Calculated properties

intermediate in the aqueous cleavage of the Si-Si bond of SiH3-SiH3 (a cluster model of silicon) by HF2⁻, 1 further explicit water, etchant at 1 mol/L, associative path; at this point: adduct; B3LYP-D4/C-PCM; Si–Si distance to the leaving group: 2.343 Å; d(Si–F) of the new bond: 2.156 Å; ∠(new bond, bond to LG): 86 degrees
regular Si-O bond near the interface of monoclinic HfO2(001) on amorphous SiO2, 0.6 Å into the amorphous SiO2 from interface 2, total charge 0, reaction: Si-O + H2 → Si-H + H-O; HISS (remark: one path at one site in one model; the bonds that change differ from those named; not checked against measurements); forward barrier height: 3.15 eV; activation energy for the reverse reaction, E_a,r: 1.03 eV; energy difference between final and initial states, E_f − E_i: 2.12 eV
orthorhombic Co2Si (dicobalt silicide) [Pnma, no. 62], silicon atoms randomly occupying cobalt lattice sites, defect site fraction 6.2/100 overall, 9% on Co sites, spin-polarized with FM initial guess; r2SCAN on PBEsol geometries (remark: any ferromagnetism of this host is weak, and may not be real; this functional tends to overestimate metals' moments); g(E_F), electronic density of states per atom at the Fermi level: 0.46 states/(eV atom)
trigonal SnS2 (tin disulfide) [P-3m1, no. 164], cleavage along the (10-10) plane, 1T, interplanar spacing at the cut 1.06 Å, S outermost on both halves; r2SCAN+rVV10; rigid-body separation energy E_sep at a crack opening of 0.15 Å: 0.059 J/m^2; rigid-body separation energy E_sep at a crack opening of 0.3 Å: 0.197 J/m^2; rigid-body separation energy E_sep at a crack opening of 0.45 Å: 0.373 J/m^2; rigid-body separation energy E_sep at a crack opening of 0.51 Å: 0.447 J/m^2; rigid-body separation energy E_sep at a crack opening of 0.6 Å: 0.558 J/m^2; rigid-body separation energy E_sep at a crack opening of 0.8 Å: 0.789 J/m^2
substitutional Zn on the Ru site in amorphous Ru72B28, averaged over the different sites; RPBE on r2SCAN geometries (remark: not checked against measurements; a learned potential made the glass; other atoms move most in some hops; some hops end in hardly any well; sites were chosen for an easy hop of the host's atom); hopping barrier to a neighbouring vacant Ru site: 0.43 eV
hafnium-doped P6₃mc GaN with 1.39% substitution on the gallium sublattice (6.1×10²⁰ dopant atoms/cm³), periodic dopants in charge state q = 0, undoped lattice parameters from r2SCAN, w/o SOC; LAK on r2SCAN geometries (remark: not checked against measurements); ΔE_VBM (doped minus undoped, host cores aligned): -0.046 eV; VBM spectral weight: 97 %; Hf character of the VBM: 0.2 %; energy shift of the bottom of the conduction band on doping, with the cores of the host atoms lined up: -0.012 eV; CBM spectral weight: 99 %; Hf character of the CBM: 0.4 %
antimony-doped P6₃mc GaN with 1.39% substitution on the nitrogen sublattice (6.1×10²⁰ dopant atoms/cm³), periodic dopants in charge state q = 0, undoped lattice parameters from r2SCAN, w/o SOC; DFT (r2SCAN) (remark: not checked against measurements); calculated mean Sb p-like gap-state energy above the VB edge: 0.71 eV; calculated Sb p in-gap band minimum above the valence-band edge: 0.61 eV; calculated maximum energy of the Sb p level in the gap above the VBM: 0.82 eV; occupancy of the Sb p level in the band gap: 100 %; Sb share of the in-gap Sb p level: 36 %
two-layer HfSSe on SnS2 heterostructure in the AbC BaC stacking, with S-Hf-Se sequence from the bottom in the top layer, stacking notation starts at the bottom, capitals mark anions, common in-plane lattice imposed on the layers; optB86b-vdW (remark: not checked against measurements); out-of-plane potential difference (top minus bottom, in vacuum): 8.9 mV; rigid-layer shear (C) mode frequency: 16.9 cm-1; layer-breathing phonon frequency with the layers treated as rigid: 32.0 cm-1
Ta2O5 (amorphous, 4.7 surface OH per nm²), N atom (in C4H13N2OTi; bonded to 2 C and Ti, and to Ta of the surface) of the adsorbed product of the step O-Ti(NMe2)3* + H2O → O-Ti(NMe2)2(OH)* + HNMe2 (earlier: Ti(NMe2)4 binds at O-H and loses NMe2 as HNMe2), coverage = 0.79/nm2; HSE06 ΔSCF on r2SCAN+rVV10 geometries (remark: its lab check passed, but had no case like this; one small patch, and a learned potential made the glass; the surface is metastable, as it has a lower form; the product may have lower forms); N 1s binding energy (referenced to the vacuum level of the adsorbate-free surface, calibrated to one measured line): 402.73 eV
individual Si atom on the (10-10) surface of Ru; RPBE (remark: not checked against measurements; the program warned about an electronic state; the slab's magnetism may be an artefact); adatom adsorption energy E_ads (gas-phase atom as zero, negative if bound): -5.676 eV
reaction AlH3(N(CH3)3)* → AlH3* + N(CH3)3* on Al/Sc-terminated Al3Sc(111) precovered with 3.4 N(CH3)2 per nm², supercell area of 1.16 nm²; optB88-vdW//rev-vdW-DF2 (remark: the same calculation in rev-vdW-DF2 missed its lab check on clean surfaces' barriers; the layer rearranges into a higher form than its reference, and a lower one may exist; an adsorbed state may be short-lived; only an estimate, as no saddle converged); forward barrier E_a,fwd, referenced to the adsorbed reactant: 0.44 eV
gaseous Ru(dmbd)(CO), name: carbonyl(2,3-dimethylbutadiene)ruthenium; G0W0@ωB97X-D3(BJ)//ωB97X-D3(BJ) (remark: not checked against measurements); ionisation energy of occupied level 19, counted from the highest, degenerate levels grouped: 22.7 eV; ionisation energy of occupied level 20, counted from the highest, degenerate levels grouped: 23.9 eV; ionisation energy of occupied level 21, counted from the highest, degenerate levels grouped: 26.0 eV; ionisation energy of occupied level 22, counted from the highest, degenerate levels grouped: 33.2 eV
cubic Al8SbAs7 [F-43m, no. 216], Mn at the Al position (Mn_Al), site 16e of an ordered alloy, neighbours 3×As and 1×Sb, ⟨d⟩ = 2.49 Å; DD-RSH-CAM (remark: less sure for a partly filled d or f shell; this method missed its lab check); (0/-) CTL above the VBM: 0.62 eV; (0/-) CTL below the CBM: 1.17 eV
bare GaSb(110), etch step *SbH2 + *SbH → *Sb + SbH3(g) (SbH3 forming from SbH2 and a neighbouring SbH; once the site has reacted with 3 HBr), 1.58 nm² cell; r2SCAN+rVV10 (remark: the path doesn't form the gaseous product); Δμ_z per cell (TS − initial surface, z pointing out of the surface): -0.09 e Å
amorphous Ga-Zn oxide (Ga:Zn = 1:5), O atom (neighbours Ga at 1.85 Å (which has 3 O), Zn at 1.97 Å (4 O), Zn at 2.02 Å (4 O), Zn at 2.26 Å (5 O); 2.92 Å from the defect) at an O vacancy with one H 3.4 Å away (charge 0; as H on metal; the missing O was bonded to 1 Ga and 3 Zn; the metals nearest to the vacant site are Ga at 1.6 Å, Zn at 1.9 Å, Zn at 2.4 Å, Zn at 2.5 Å and Zn at 3.3 Å); DFT (r2SCAN) (remark: not checked against measurements; a learned potential made the glass; the structure isn't a minimum in HSE06; this form is never the stable one in HSE06); ¹⁷O a_iso: -27.5 MHz; principal ¹⁷O HFCC (smallest in magnitude): -12.4 MHz; ¹⁷O hyperfine principal value (intermediate in magnitude): -12.6 MHz; principal value of A(¹⁷O) with the largest magnitude: -57.6 MHz
aqueous Ga(OH)2(H2O)-OZn(OH)(H2O)2, before any attack on the bond shown by the dash; ωB97M-V/SMD//B3LYP-D4; Wiberg bond order (WBO) of the gallium–oxygen bond to the leaving group: 0.54; IAO charge on the central Ga atom: 1.37 e; leaving O atom charge (IAO): -0.97 e; E_HOMO: -10.347 eV; orbital energy of the possibly diffuse LUMO: 0.293 eV
cubic NbC (niobium carbide) [Fm-3m, no. 225], interstitial Ga diffusion; optB86b-vdW on r2SCAN geometries (remark: not checked against measurements); migration barrier in all three dimensions: 2.82 eV; solution energy at the highest saddle point, relative to bulk Ga: 10.21 eV; energy cost of the true interstitial over the most stable form, where it replaces a host atom on its site: 0.57 eV; direct interstitial hopping barrier (no intermediate substitutional configuration): 2.25 eV
monoclinic hafnium oxide [P2_1/c, no. 14], Ir at an interstitial site (Ir_i), charge +2, spin 1/2, about Ci symmetry, nucleus: Hf with 7 O at 2.04 to 2.23 Å, 7.03 Å from the atom with the most spin, mean of 2 alike; DD-PBE0 on HSE06 geometries (remark: hardly checked against measurements for such a metal; the isotropic part lacks core polarization); Hf-177 isotropic HFCC: 2.19 MHz; ¹⁷⁷Hf anisotropic hyperfine parameter b (A∥ = a + 2b): 0.12 MHz
monoclinic gallium oxide, Hf–Be defect pair (Hf_Ga–Be_Ga), charge +1, spin 1/2, on the Ga site with 4 O at a mean 1.84 Å and the Ga site with 6 O at a mean 2.00 Å, about C1 symmetry, nucleus: Ga with 4 O at 1.83 to 1.88 Å, 3.35 Å from the atom with the most spin; r2SCAN on HSE06 geometries (remark: the isotropic part lacks core polarization; in a test radical the isotropic part was over 25% off the all-electron value); ⁶⁹Ga isotropic hyperfine coupling: -7.31 MHz; Ga-69 dipolar hyperfine constant A_dip (A∥ = A_iso + 2A_dip): 0.38 MHz
Ga-Zn-O in the amorphous phase (Ga:Zn at. ratio 5:1), O atom (bonded to 3 Ga; 2.50 Å from the defect) at an O vacancy with one H 2.1 Å away (charge -1; as H on metal; the missing O was bonded to 3 Ga; the metals nearest to the vacant site are Ga at 1.5 Å, Ga at 1.6 Å, Ga at 2.1 Å, Ga at 3.2 Å and Zn at 3.3 Å); LAK on r2SCAN geometries (remark: such values missed their lab check; a learned potential made the glass; metals trap two of the electrons); oxygen-17 quadrupolar coupling C_Q: 4.96 MHz
cubic Ag (silver) [Fm-3m, no. 225], substitutional Bi (Ag site) at the 1/2⟨110⟩ dislocation of edge character, Burgers vector b = 1/2⟨110⟩, ξ = ⟨112⟩, glide on (111), linear defect density of 1 per 9.9 Å; r2SCAN on PBEsol geometries (remark: this method missed its lab check); dislocation binding energy E_b (E_b > 0 means attraction): 0.37 eV
second TS for breaking the Ge-Ge bond of Ge(GeH3)(OH)2-GeH3 (model cluster for germanium) by OH⁻ in water, 1 further explicit water, etchant at 1 mol/L, associative path; at this point: Ge-Ge breaks; ωB97M-V/SMD//B3LYP-D4; Wiberg bond order between the central Ge and the leaving Ge: 0.20; IAO charge on the central Ge atom: 1.28 e; leaving Ge atom charge (IAO): -0.36 e
MgO [Fm-3m], Ti on Mg's site, net spin 1 μB at charge +1 and 2 μB at charge 0; hybrid DFT (HSE06) (remark: such energies were too low in their lab check); vertical photoluminescence energy for electron capture at charge +1: 0.27 eV; vertical defect-to-conduction-band transition energy, initial charge 0: 2.89 eV; vertical photoluminescence energy for hole capture at charge 0: 3.65 eV; vertical optical transition energy for hole ionization at q = +1: 6.27 eV
(2×2)-O_fcc/Ir(111) at θ_O = 0.25, Cl atom (bonded to 3 Ir of the surface) of reacted MoOCl4 (split into Cl3MoO (on Ir and O) and Cl (on Ir)), coverage = 0.98/nm2; r2SCAN+rVV10 (remark: other products may be lower); shortest Cl–Ir_surf bond distance: 2.45 Å; length of the longest bond from chlorine to surface iridium: 2.54 Å; vertical distance above the highest heavy atom of the adsorbate-free surface: 0.7 Å